Simulation summary

Crystal; Space group; System; Method; Remark; Result
Sr₂Rh₅Sb₄; Fmmm; -; SCAN+rVV10; -; density of states N(E) averaged over approximately EF ± 0.4 eV 0.511 states/eV per atom
Zr₈Ge₂C₃N₃; P3̄m1; -; HSE12s; -; density of states N(E) averaged over approximately EF ± 0.4 eV 0.263 states/eV per atom
Cu2Al3; P-3m1; Hf substituting for Cu, 1 in 12; BLYP; -; density of states N(E) averaged over approximately EF ± 0.4 eV 0.291 states/eV per atom
Fe₄Pt₅Ni₄; P1̄; -; mBEEF; -; "density of states N(E) averaged over approximately EF ± 0.4 eV 0.645 states/eV per atom; spin polarization near the Fermi level -53.11 %; largest on-site spin moment 3.301 μ_B"
RuPb2; P42/mnm; -; HISS; -; density of states N(E) averaged over approximately EF ± 0.4 eV 0.229 states/eV per atom
Cr₃Si₄; I4/mmm; -; DFT (PBEsol); -; density of states N(E) averaged over approximately EF ± 0.4 eV 0.387 states/eV per atom
NaCl-type indium phosphide; -; -; HSEsol; -; density of states N(E) averaged over approximately EF ± 0.4 eV 0.408 states/eV per atom
Ru₂Cl₅I; Amm2; -; hybrid DFT (HSE06); doubtful: the result may owe much to the strain of another method's geometry; density of states N(E) averaged over approximately EF ± 0.4 eV 0.408 states/eV per atom
Zr₂Ta₃Si₄; P2₁/c; neutral vacancy on the Si sublattice (V(Si)) (next to 1 Si, 5 Ta and 3 Zr), supercell of 36 atoms; hybrid DFT (HSE06); -; density of states N(E) averaged over approximately EF ± 0.4 eV 0.243 states/eV per atom
Sr₂MgGa₃Sn₄; P4̄m2; neutral vacancy on the Sn sublattice (V(Sn)) (site 3 of 3), supercell of 30 atoms; hybrid DFT (HSE06); doubtful: a label or description may not fit the structure that was computed; density of states N(E) averaged over approximately EF ± 0.4 eV 0.352 states/eV per atom
Sc₃GeN₂; P6₃/mmc; As-on-N substitution (As(N)), 1 in every 12 substituted; SCAN+rVV10; -; density of states N(E) averaged over approximately EF ± 0.4 eV 0.202 states/eV per atom
LaRuSn; C2/m; neutral vacancy on the Ru sublattice (V(Ru)), supercell of 36 atoms; DFT (PBEsol); -; density of states N(E) averaged over approximately EF ± 0.4 eV 0.530 states/eV per atom
AsP; R3̄m; -; HSE06+D3(BJ); doubtful: it relaxed to a cell whose proportions differ from the given one's by over 8%; density of states N(E) averaged over approximately EF ± 0.4 eV 0.130 states/eV per atom
ScPd₆Sb; P4/mmm; Ge-on-Sb substitution (Ge(Sb)), 1 in every 4 substituted; r2SCAN+SOC; -; density of states N(E) averaged over approximately EF ± 0.4 eV 0.402 states/eV per atom
Ir3Si; I4/mcm; Rh substituting for Ir (13-fold site), 4.17% Rh; DFT (LDA); -; density of states N(E) averaged over approximately EF ± 0.4 eV 0.624 states/eV per atom
Hf₅TaRu₆; Immm; neutral Ta-on-Hf antisite defect (Ta(Hf)) (site 1 of 3), supercell of 24 atoms; SCAN+rVV10; -; density of states N(E) averaged over approximately EF ± 0.4 eV 0.620 states/eV per atom